Task: estimate the DD-RSH-CAM result for the Cl_As defect in zinc-blende boron monoarsenide.
Answer: highest stable charge 2 e and lowest stable charge 0.00 e

Task: estimate the a collision-limit estimate on CCSD(T)//PBE0-D3(BJ) result for the gas-phase reaction LaCl3(PMe3) → LaCl3 + PMe3 (remark: not checked against measurements).
Answer: log10 of an upper bound on the high-pressure rate constant in s⁻¹ (200 °C) 5.4, log10 of an upper bound on the high-pressure rate constant in s⁻¹ (300 °C) 7.7 and log10 of an upper bound on the high-pressure rate constant in s⁻¹ (400 °C) 9.4

Q: What does r²SCAN+rVV10//rev-vdW-DF2 give for the reaction Ru(C6H6)(chd)* → Ru(cyclo[CCHCHCHCHCH])(chd)* + H* on Ru(0001) precovered with 10.1 H per nm² (1.59 nm² cell, chd: 1,3-cyclohexadiene) (remark: the same calculation in rev-vdW-DF2 missed its lab check on clean surfaces' barriers; the search may have missed a lower arrangement of the layer; any barrier to entering the layer is left out)?
A: The energy of the transition state relative to the gas-phase reactant is -1.02 eV.

Q: What does r²SCAN on r²SCAN+rVV10 geometries give for a surface Mo atom (bonded to 2 O and 10 Mo, and to O of the adsorbate; 1.1 Å below the adsorbate-free surface's top heavy atom) beside intact adsorbed Hf(OMe)4 on Mo(110), with half a layer of O in threefold hollows (2×1) (coverage 0.89 per nm²)?
A: The Bader charge of Mo (ground state) is 0.63 e and the Bader charge of Mo (with the core hole, counting its charge) is 0.17 e.

Task: estimate the HSE06 result for the Ni_Hf defect in monoclinic hafnium(IV) oxide (space group P2_1/c) (net spin 2 μB at charge -2 and 1 μB at charge -3) (remark: one vibration describes it poorly; from an extrapolated curve; such values missed their lab check).
Answer: Huang Rhys factor (charge -3, from the geometry of charge -2) 72

Task: estimate the rev-vdW-DF2//r²SCAN+rVV10 result for SiH2I2 adsorbed on a full inhibitor layer of aniline (bound by aniline → C6H6N* + ½ H2; 2.0 per nm²) on clean (110) facet of W (1.48 nm² cell) (remark: not checked against measurements).
Answer: molecular adsorption energy (negative if bound) -2.93 eV

Q: What does r²SCAN+rVV10 give for a gain peak (mostly the symmetric Si-H stretch of SiH2 bonded to C and Ge) in the infrared difference spectrum (after less before, reacting groups only, field normal to the surface, 20 cm-1 line width) of the step SiH3CH3(g) → SiH2CH3* + H* (at neighbouring atoms of two dimers in one row (bare Ge and bare Ge)) on clean Si(001)-2×1 (2.4 nm² cell) (remark: not checked against measurements; this method's intensities are noisy on Si and Ge, and weak ones by twofold or more; the product may have lower forms)?
A: The infrared intensity gained (per cell, as that of one line of the same height) is 25 km/mol.

Task: estimate the r²SCAN result for a Zn atom (bonded to 4 O at 1.91 to 2.05 Å) in amorphous Ga-Zn oxide (Ga:Zn = 1:5) (defect-free, quenched sample 1) (remark: such values missed their lab check; a learned potential made the glass; the sign means little, as η is near 1).
Answer: quadrupole coupling C_Q of ⁶⁷Zn 22.9 MHz and field-gradient asymmetry η 0.93

Q: What does optB88-vdW//r²SCAN+rVV10 give for bis(ethylbenzene)molybdenum adsorbed on a full inhibitor layer of butanal (bound by butanal → C4H7O* + ½ H2; 5.6 per nm²), less one molecule per cell, on clean TiN(100) surface (1.78 nm² cell) (remark: not checked against measurements)?
A: The molecular adsorption energy (negative if bound) is -1.15 eV.

Task: estimate the r²SCAN+rVV10 result for a MoS2/WS2/WS2 van der Waals heterostructure (bottom/middle/top) in the AbA/CaC/AcA configuration (sites lettered from the bottom, anions in capitals, strained to a common lattice) (remark: not checked against measurements).
Answer: valence band maximum relative to the vacuum above (at Γ) -5.419 eV, share of the valence band maximum on layer 1 from the bottom 17 %, share of the valence band maximum on layer 2 from the bottom 60 %, share of the valence band maximum on layer 3 from the bottom 23 %, conduction band minimum relative to the vacuum above (at K) -4.308 eV and share of the conduction band minimum on layer 1 from the bottom 100 %

Task: estimate the PBE0-D3(BJ)/SMD//B3LYP-D4 result for the aqueous cleavage of the Si-O bond of Si(OH)-O at a corner of the cube Si8O12, whose other corners bear H (a cluster model of SiO2) by HF (3 further explicit waters, etchant at 1 mol/L, associative path) (remark: this method missed its lab check).
Answer: Gibbs energy barrier at 25 °C (largest rise from the reactants or any minimum reached first) 62.5 kJ/mol and log10 of the Eyring rate per bond in s⁻¹ (25 °C, 1 mol/L of etchant) 1.9

Q: What does r²SCAN+rVV10 give for one H2 molecule on free-standing monolayer h-BN with a single N vacancy (the relaxed defect's two sides differ, and one is called the upper, dissociated and chemisorbed) (remark: one such state, which may not be the lowest)?
A: The net spin moment is 1 μB.

Task: estimate the scalar-relativistic ωB97M-V result for an isolated pair of neutral He and I atoms (lowest electronic state found, relative to the separate atoms) (remark: not checked against measurements).
Answer: interaction energy (1.4 Å apart) 6.465 eV, interaction energy (1.5 Å apart) 4.675 eV, interaction energy (1.6 Å apart) 3.387 eV, interaction energy (1.8 Å apart) 1.771 eV, interaction energy (2 Å apart) 0.910 eV and interaction energy (2.2 Å apart) 0.454 eV

Task: estimate the r²SCAN on PBEsol geometries result for C atoms dispersed at random in the lattice interstices of RuAl (ruthenium monoaluminide) (space group Pm-3m) (11.8 per 100 lattice sites).
Answer: rough share of the projected density of states at the Fermi level (on Ru) 87 %, rough share of the projected density of states at the Fermi level (on Al) 4 % and rough share of the projected density of states at the Fermi level (on C) 9 %

Task: estimate the ωB97X-D3(BJ) result for gaseous PdS⁺ (quartet, cation of: palladium monosulfide).
Answer: Pd-S distance 2.131 Å

Q: What does PBEsol give for Pca2_1 HfO2:Al with 6.25% Al on the cation sublattice and 1.56% compensating plus 3.12% uncompensated V_O on the O sublattice (stress-free, one quasi-random Hf30Al2O61 cell, single domain, axis 1 the long one and 3 along the polarization as counted from fluorite) (remark: not checked against measurements)?
A: The piezoelectric constant e33 is -1.13 C/m², the piezoelectric constant e31 is -1.08 C/m², the piezoelectric constant e32 is -1.07 C/m², the piezoelectric constant e15 is -0.15 C/m² and the piezoelectric constant e24 is 0.86 C/m².